Within TM, Sc$_3$CoCu$_2$ (space group P4/mmm) (remark: doubtful: it includes the strain energy of another functional's geometry) is found to have an energy of formation of -0.24 eV/atom.
MoRu$_4$Ge$_3$ (space group I4/mmm) was studied in DFT (LDA) (remark: doubtful: it includes the strain energy of another functional's geometry), where its energy of formation equals -0.07 eV/atom.
Co2NiSn (space group P4/mmm) was studied in DFT (PBEsol), where its energy of formation equals -0.01 eV/atom.
Within DFT (r2SCAN), NaCaLuH6 (space group P-6) is found to have an energy of formation of -0.62 eV/atom.
Within DFT (PBEsol), NbCo$_3$Zn$_2$ (space group P4/mmm) is found to have an energy of formation of -0.10 eV/atom.
Within DFT (LDA), Cd3MgS2Se2 (space group Cmmm) is found to have an energy of formation of -0.73 eV/atom.
Within hybrid DFT (HSE06), Hf$_4$Mn$_2$Fe$_3$Co$_3$ (space group P$\bar{1}$) (remark: doubtful: it includes the strain energy of another functional's geometry) is found to have an energy of formation of -0.02 eV/atom.
TiV$_2$Ge$_2$ (space group P4/mbm) was studied in DFT (r2SCAN), where its energy of formation equals -0.43 eV/atom.
TaMoRuNi5 (space group Pmm2) was studied in DFT (r2SCAN), where its energy of formation equals -0.11 eV/atom.
Within DFT (r2SCAN), ZnGaNO (space group Pca2$_1$) is found to have an energy of formation of -1.17 eV/atom.
Within SevenNet-0 (machine-learned potential), SnZr$_2$Se$_3$Te$_2$S (space group Cm) (remark: doubtful: it includes the strain energy of another functional's geometry) is found to have an energy of formation of -0.92 eV/atom.
Within SevenNet-0 (machine-learned potential), Rb2AgCuTe2 (space group P-6m2) is found to have an energy of formation of -0.63 eV/atom.
Zr$_3$Pt$_4$As$_4$ (space group I$\bar{4}$2m) was studied in PET-OMat-S (machine-learned potential), where its energy of formation equals -0.79 eV/atom.
Within AM05, NbZrN$_2$ (space group C2/m) (remark: doubtful: it includes the strain energy of another functional's geometry) is found to have an energy of formation of -1.47 eV/atom.
Fe$_2$NiZnN (space group P4/mmm) was studied in hybrid DFT (HSE06) (remark: doubtful: it includes the strain energy of another functional's geometry), where its energy of formation equals -0.05 eV/atom.
Within r2SCAN+SOC, LaGa$_3$ (space group I4/mmm) (remark: doubtful: it includes the strain energy of another functional's geometry) is found to have an energy of formation of -0.49 eV/atom.
Mg2CdHg4Te7 (space group R3m) was studied in mBEEF (remark: doubtful: it includes the strain energy of another functional's geometry), where its energy of formation equals -0.52 eV/atom.
Within AM05, ScAu$_2$Ga$_7$ (space group I4/mmm) (remark: doubtful: it includes the strain energy of another functional's geometry) is found to have an energy of formation of -0.30 eV/atom.
LiLuPtGe (space group F$\bar{4}$3m) was studied in MS1, where its energy of formation equals -0.91 eV/atom.
Within r2SCAN+D3(BJ), SnTiPtSe$_6$ (space group P$\bar{3}$1c) is found to have an energy of formation of -0.66 eV/atom.
Within GAM, SrAu$_3$Pb (space group P4/nmm) (remark: doubtful: it includes the strain energy of another functional's geometry) is found to have an energy of formation of -0.09 eV/atom.
Within SevenNet-0 (machine-learned potential), RhNiTi$_2$Al$_4$ (space group Imm2) (remark: doubtful: it relaxed to a cell whose proportions differ from the given one's by over 8%) is found to have an energy of formation of -0.65 eV/atom.
ZrSc2Pt3Zn3 (space group Amm2) was studied in r2SCAN+D3(BJ), where its energy of formation equals -0.95 eV/atom.
Within DFT (LDA), HfWZr$_2$C$_4$ (space group R$\bar{3}$m) (remark: doubtful: it includes the strain energy of another functional's geometry) is found to have an energy of formation of -0.78 eV/atom.
Hf3Sn (space group Cmcm) was studied in hybrid DFT (HSE06) (remark: doubtful: it includes the strain energy of another functional's geometry), where its energy of formation equals -0.25 eV/atom.
Within DFT (PBEsol), Fe$_9$Al$_2$Ga (space group C2/m) (C2/m order) is found to have an energy of formation of -0.17 eV/atom.
Within rev-vdW-DF2, TaMo$_3$Se$_6$Te$_2$ (space group P$\bar{6}$m2) is found to have an energy of formation of -0.55 eV/atom.
Experiment gives GeS (Pnma) a formation enthalpy of -69 kJ/mol (298 K). Within r2SCAN+rVV10, germanium monosulfide (GeS) (space group Imm2) (remark: doubtful: it relaxed to a cell whose proportions differ from the given one's by over 8%) is found to have an energy of formation of -0.27 eV/atom.
Cr$_6$AlP (space group Pm$\bar{3}$) was studied in hybrid DFT (HSE06), where its energy of formation equals 0.56 eV/atom.
Sn$_3$Ge$_7$Pb$_6$ (space group R3m) was studied in DFT (PBEsol), where its energy of formation equals 0.22 eV/atom.
neodymium gallate (NdGaO$_3$) (space group Pm$\bar{3}$m) was studied in DFT (r2SCAN), where its energy of formation equals -2.75 eV/atom.
Within DFT (r2SCAN), Rb$_2$AgCl (space group Cmcm) is found to have an energy of formation of -1.05 eV/atom.